We ran DD-PBE0 on HSE06 geometries on a nitrogen-on-gallium antisite in wurtzite GaN (#186) (charge -2, spin 1, about C1 symmetry, nucleus: Ga with 4 N at 1.91 to 1.95 Å, 4.51 Å from the atom with the most spin) (remark: the state is in doubt; the ground state is unsure; the isotropic part lacks core polarization) and found that its gallium-69 contact hyperfine constant is 8.10 MHz and its axial hyperfine coupling constant b of ⁶⁹Ga (with A∥ = a + 2b) is 0.75 MHz. When calcium at the gallium position next to hafnium at the gallium position in monoclinic Ga2O3 (charge +1, spin 1/2, on the Ga site with 6 O at a mean 2.00 Å and the Ga site with 6 O at a mean 2.00 Å, about C1 symmetry, nucleus: Ga with 6 O at 1.93 to 2.07 Å, 2.07 Å from the atom with the most spin) is calculated with HSE06 hybrid DFT (remark: the isotropic part lacks core polarization), the gallium-69 contact hyperfine constant is -43.9 MHz and the axial hyperfine coupling constant b of ⁶⁹Ga (with A∥ = a + 2b) is -0.61 MHz.